First-principles data

Calculations on AlGa2N3 (P3m1) with PET-OMat-S+D3(BJ) (machine-learned potential) yield a V/N of 11.1 Å^3/atom.